DFT results

Crystal	Case	Method	Remark	Result
decomposition of surface-bound CH3N(CH3)CH2C(CH3)O to surface-bound CH3N(CH3)CH2C(CH2)O and hydrogen adatom on Cu(111)	-	r2SCAN+rVV10//rev-vdW-DF2	the same calculation in rev-vdW-DF2 missed its lab check	activation barrier from the adsorbed reactant 0.84 eV; energy of the transition state relative to the gas-phase reactant -0.36 eV
*PH3 → *PH2 + *H on the Al/Co-terminated CoAl(110) facet	-	RPBE//rev-vdW-DF2	the saddle is mainly another motion than the bond's breaking	activation barrier from the adsorbed reactant 0.11 eV; energy of the transition state relative to the gas-phase reactant -1.05 eV
decomposition of adsorbed SiH2OCH(CH2N(CH3)2)(CH3) to adsorbed dmap and SiH2 on Ni-terminated δ-phase Ni2Si(100) (lattice parameters b < a < c)	dmap: 1-dimethylamino-2-propoxide	r2SCAN+rVV10//rev-vdW-DF2	the same calculation in rev-vdW-DF2 missed its lab check; a much lower path may exist	activation barrier from the adsorbed reactant 1.15 eV
decomposition of surface-bound BH2F to surface-bound BH2 and fluorine adatom on Rh(111)	-	rev-vdW-DF2	this method missed its lab check; the path may rise further; only an estimate, as no saddle converged	activation barrier from the adsorbed reactant 0.00 eV; energy of the transition state relative to the gas-phase reactant -0.10 eV
reaction Hf(N(CH3)2)(NH3)* → Hf(N(CH3)2)(NH2)* + H* on Hf/N-terminated HfN(100)	-	optB88-vdW//rev-vdW-DF2	the same calculation in rev-vdW-DF2 missed its lab check; the program warned about an electronic state; the barrier may be too low, as DFT didn't follow the whole path	activation barrier from the adsorbed reactant 0.23 eV
the reaction SiBrI* → SiI* + Br* on Si-terminated hexagonal MoSi2(10-11)	-	RPBE//rev-vdW-DF2	the surface itself rearranges	activation barrier from the adsorbed reactant 0.15 eV
reaction Ti(CH3CH(CH3)O)3(CH3C(CH3)O)* → Ti(CH3CH(CH3)O)3* + CH3C(CH3)O* on Al-terminated Al3Ti(110)	-	r2SCAN+rVV10//rev-vdW-DF2	the same calculation in rev-vdW-DF2 missed its lab check	activation barrier from the adsorbed reactant 1.14 eV
reaction Sc(acac)3* → Sc(CH3C(O)CHC(CH2)O)(acac)2* + H* on Al/Sc-terminated Al3Sc(111)	acac: acetylacetonate	optB88-vdW//rev-vdW-DF2	the same calculation in rev-vdW-DF2 missed its lab check	activation barrier from the adsorbed reactant 0.70 eV; energy of the transition state relative to the gas-phase reactant -2.44 eV
HI* → H* + I* on Ru/Si-terminated CsCl-type RuSi(110)	-	optB88-vdW//rev-vdW-DF2	the same calculation in rev-vdW-DF2 missed its lab check; the saddle is mainly another motion than the bond's breaking	activation barrier from the adsorbed reactant 0.03 eV; energy of the transition state relative to the gas-phase reactant -0.52 eV
reaction Ru(chd)(CO)3* → Ru(CO)3* + chd* on Ru(10-15)	chd: 1,3-cyclohexadiene	rev-vdW-DF2	this method missed its lab check; it probably has a faster way to split; DFT didn't follow the whole path	activation barrier from the adsorbed reactant 0.79 eV; energy of the transition state relative to the gas-phase reactant -3.28 eV
decomposition of surface-bound SiH2OH to surface-bound SiHOH and hydrogen adatom on Mo(110)	-	optB88-vdW//rev-vdW-DF2	the same calculation in rev-vdW-DF2 missed its lab check	activation barrier from the adsorbed reactant 0.10 eV
the reaction CH3C(CH)N* → CH3CCH* + N* on Si-terminated Mo3Si(110)	-	rev-vdW-DF2	this method missed its lab check	activation barrier from the adsorbed reactant 1.38 eV